Computed values

Crystal; Case; Functional; Remark; Electronic reaction energy ΔEr [eV]; Gibbs free energy of reaction at 200 °C and 1 bar partial pressure of each gas [eV]; Gibbs free energy of reaction at 300 °C and 1 bar partial pressure of each gas [eV]; Gibbs free energy of reaction at 400 °C and 1 bar partial pressure of each gas [eV]
reaction Co(iPr-dad)2(g) + 3/2 Al(CH3)2Cl(g) → CoAl(s) + 1/2 AlCl3(g) + 13/6 CH3CHCH2(g) + 5/2 C2H4(g) + 4 HCN(g) + 7/2 CH4(g); iPr-dad: 1,4-diisopropyl-1,4-diazabutadiene; r²SCAN+rVV10//rev-vdW-DF2; this method missed its lab check, putting depositions too far uphill; 6.92; -1.30; -2.84; -4.36
the reaction Cu(hfac)2(g) + 2 Al(CH3CH(CH2)CH3)3(g) → CuAl2(s) + 3/2 CF3CHCHC(CF3)O(g) + 6 CH3C(CH2)CH3(g) + 5/2 CO(g) + H2(g) + 3 HF(g); hfac: hexafluoroacetylacetonate; r²SCAN+rVV10//rev-vdW-DF2; this method missed its lab check, putting depositions too far uphill; 5.52; -3.75; -5.50; -7.24
reaction Mo((CH3)3CN)2(N(CH3)2)2(g) → Mo(s) + 4/3 (CH3)3CNH2(g) + 2/3 CH3C(CH2)CH3(g) + 2 CH3NCH2(g) + 1/3 N2(g); -; r²SCAN+rVV10//rev-vdW-DF2; this method missed its lab check, putting depositions too far uphill; 2.02; -0.68; -1.19; -1.70
reaction 3 WOF4(g) + 3/2 CH3CH(CH3)OH(g) → W(s) + 2 WF6(g) + 9/2 CO(g) + 6 H2(g); -; r²SCAN+rVV10//rev-vdW-DF2; this method missed its lab check, putting depositions too far uphill; 10.65; 4.30; 3.27; 2.24
reaction 1/4 [CuCl]4(g) + 1/4 B2H6(g) → Cu(s) + 1/2 BHCl2(g) + 1/2 H2(g); -; rev-vdW-DF2; this method missed its lab check, putting depositions too far uphill; -0.51; -0.82; -0.87; -0.93
reaction 3 HfN(s) + NH3(g) → Hf3N4(s) + 3/2 H2(g); -; RPBE//rev-vdW-DF2; not checked against measurements; 0.44; 0.06; 0.04; 0.02
reaction 1/2 [RuCl2(CO)3]2(g) + 2/3 AlH3(N(CH3)3)(g) → Ru(s) + 2/3 AlCl3(g) + 2/3 N(CH3)3(g) + 3 CO(g) + H2(g); -; optB88-vdW//rev-vdW-DF2; this method missed its lab check, putting depositions too far uphill; 1.23; -1.84; -2.43; -3.01
reaction 4 Cu(s) + Cu(hfac)2(g) → 5 CuF2(s) + 8 C(s) + 2 CO2(g) + 2 HF(g); hfac: hexafluoroacetylacetonate; RPBE//rev-vdW-DF2; this method missed its lab check, putting depositions too far uphill; -3.96; -5.91; -6.27; -6.63
reaction MoH2Cp2(g) + 2 SiHCl3(g) + 3 H2(g) → MoSi2(s) + CpH(g) + 3/2 C2H4(g) + C2H2(g) + 6 HCl(g); -; optB88-vdW//rev-vdW-DF2; this method missed its lab check, putting depositions too far uphill; 5.71; 3.08; 2.51; 1.95
the reaction Sc(Me-amd)3(g) + SiH3Cl(g) → ScSi(s) + 3 C2H4(g) + 6 HCN(g) + 11/2 H2(g) + HCl(g); Me-amd: N,N'-dimethylacetamidinate; optB88-vdW//rev-vdW-DF2; this method missed its lab check, putting depositions too far uphill; 15.01; 4.21; 2.31; 0.41
reaction NiCp(NO)(g) + 2 SiH3N(CH3)2(g) → NiSi2(s) + 2 CH3NCH2(g) + 3/2 C2H2(g) + HCN(g) + CO(g) + 9/2 H2(g); -; r²SCAN+rVV10//rev-vdW-DF2; this method missed its lab check, putting depositions too far uphill; 5.47; 0.09; -0.87; -1.83
reaction TiCpCl3(g) + 1/2 H2(g) + 7/2 SiH4(g) → TiSi2(s) + 3/2 SiCl2(g) + 5 CH4(g); -; rev-vdW-DF2; this method missed its lab check, putting depositions too far uphill; -3.52; -3.66; -3.87; -4.06
the reaction PtF6(g) + 1/2 B2H6(g) → Pt(s) + BF3(g) + 3 HF(g); -; RPBE//rev-vdW-DF2; this method missed its lab check, putting depositions too far uphill; -11.40; -12.96; -13.30; -13.63
the reaction Al(CH3CH(CH2)CH3)3(g) + 1/2 [CoCl2]2(g) → Co(s) + Al(CH3CH(CH2)CH3)Cl2(g) + 2 CH3C(CH2)CH3(g) + H2(g); -; optB88-vdW//rev-vdW-DF2; this method missed its lab check, putting depositions too far uphill; -1.45; -3.41; -3.76; -4.11
the reaction NiCp(NO)(g) + 5/2 SiH2I2(g) → NiSi(s) + cyclo[CH(SiI3)CHCHCHCH](g) + 1/2 SiI2(g) + 1/2 I2(g) + NH3(g) + H2O(g); -; RPBE//rev-vdW-DF2; this method missed its lab check, putting depositions too far uphill; -2.57; -2.42; -2.46; -2.51
overall reaction 3 HfF4(g) + 6 (CH3)2NNH2(g) → Hf3N4(s) + 6 CH3NCH2(g) + 2 NH3(g) + 12 HF(g); -; optB88-vdW//rev-vdW-DF2; this method missed its lab check, putting depositions too far uphill; 9.00; 0.80; -0.69; -2.21
reaction Zr(CH3)2Cp2(g) + 4 SiH3Cl(g) → ZrSi2(s) + CpH(g) + 2 SiCl2(g) + 7/2 C2H4(g) + 4 H2(g); -; optB88-vdW//rev-vdW-DF2; this method missed its lab check, putting depositions too far uphill; 3.88; 0.26; -0.48; -1.21
reaction 2 Co(iPr-amd)2(g) + SiHCl3(g) + H2(g) → Co2Si(s) + 3 HiPr-amd(g) + CH3CH(CH3)NCCH2(g) + CH3CN(g) + 1/2 C2H4(g) + 3 HCl(g); HiPr-amd: N,N'-diisopropylacetamidine, iPr-amd: N,N'-diisopropylacetamidinate; rev-vdW-DF2; this method missed its lab check, putting depositions too far uphill; 1.17; -2.87; -3.66; -4.44
overall deposition reaction Co(CO)3(NO)(g) + 2 SiH2I2(g) → CoSi2(s) + 3 CO(g) + NO(g) + 4 HI(g); -; RPBE//rev-vdW-DF2; this method missed its lab check, putting depositions too far uphill; 4.72; 1.31; 0.68; 0.05
reaction Zr(N(CH3)2)4(g) + 3/2 [Al(N(CH3)2)3]2(g) → ZrAl3(s) + 13 CH3NCH2(g) + 13/2 H2(g); -; rev-vdW-DF2; this method missed its lab check, putting depositions too far uphill; 20.45; 5.85; 3.30; 0.74
the reaction 2 NiCp(NO)(g) + 15/2 Al(CH3)2Cl(g) → Ni2Al3(s) + 2 AlCp(g) + 5/2 AlCl3(g) + 2 CO(g) + 3 H2(g) + N2(g) + 13 CH3(g); -; optB88-vdW//rev-vdW-DF2; this method missed its lab check, putting depositions too far uphill; 22.19; 12.08; 10.36; 8.65
reaction of Ni(CO)4(g) with Al(CH3)3(g) to give NiAl(s), 4 CO(g) and 3 CH3(g); -; optB88-vdW//rev-vdW-DF2; this method missed its lab check, putting depositions too far uphill; 6.86; 3.22; 2.55; 1.90